Compound  Space group  Method  Real permittivity ε′ at 633 nm  Imaginary part of the dielectric constant at a wavelength of 633 nm
Sr₂MgRhZn₆ intermetallic  R-3m  DFT-r2SCAN  -12  9.8
YSn₅ intermetallic  Pmmn  DFT-r2SCAN  -22  39
Cu₆GaAl intermetallic  Pmm2  DFT-r2SCAN  -14  5.0
LaAuGa3  I-4m2  DFT-r2SCAN  3.0  31
SrIr₂GaSn intermetallic  P4/nmm  DFT-r2SCAN  -2.2  19
Ba3Pt3Zn8  Immm  DFT-r2SCAN  -5.8  13
calcium iridium oxide (Ca₂Ir₃O₈)  R-3m  DFT-r2SCAN  2.7  0.07
Ir₂PdGa₃ intermetallic  P4/mmm  DFT-r2SCAN  -2.7  13
Sr2SbO2Se2  C2/m  DFT-r2SCAN  8.5  2.0
MgTi₂Rh₃ intermetallic  P4/mmm  DFT-r2SCAN  5.1  17
lanthanum iridium aluminum silicide (La₃IrAl₃Si₂)  P-62m  DFT-r2SCAN  11  22
ScPd₄Al₃ intermetallic  R-3m  DFT-r2SCAN  -2.8  13
platinum copper germanide (Pt₂CuGe)  Cmcm  DFT-r2SCAN  -5.9  17
holmium iridium germanide (Ho₃Ir₂Ge₃)  Cmcm  DFT-r2SCAN  1.9  15
Ti2MnFeIr2Al2  P-4m2  DFT-r2SCAN  9.7  18
ScPd₂Zn intermetallic  I4/mmm  DFT-r2SCAN  -1.7  18
CaRh2Al2  P4/mbm  DFT-r2SCAN  -2.1  15
Ag4SbTe  P4/mmm  DFT-r2SCAN  3.7  12
CaSbTe₂  P4/mmm  r2SCAN+rVV10  -5.3  6.7
yttrium platinum bismuth phosphide (YPt₇Bi₂P₂)  I4/mmm  DFT-r2SCAN  -2.1  26
NbRhIrCu intermetallic  F-43m  DFT-r2SCAN  9.5  28
Zr₂Ta₃Ru intermetallic  P6₃/mmc  DFT-r2SCAN  -7.7  31
zirconium tin antimonide (Zr₅SnSb₂)  I4/mcm  DFT-r2SCAN  0.46  15
Mg6Cu2Al  Immm  DFT-r2SCAN  -30  17
Ti2RhAl3  P63/mmc  DFT-r2SCAN  -3.1  24
calcium magnesium palladium germanide (CaMgPdGe₂)  I-4m2  DFT-r2SCAN  1.6  16
ZrAg₂Zn intermetallic  P4mm  DFT-r2SCAN  -9.1  16
CaMg₅Ag₆ intermetallic  Immm  DFT-r2SCAN  -22  9.5
calcium iridium zinc germanide (Ca₂IrZn₃Ge₄)  P-4m2  DFT-r2SCAN  -2.9  11
calcium iridium boride (Ca₂IrB)  R3m  r2SCAN+rVV10  0.70  7.2
strontium zirconium nitride (SrZr₃N₄)  P6₃/mmc  DFT-r2SCAN  -5.4  1.9
C₂N₃Ti₈  C2/m  DFT-r2SCAN  1.8  21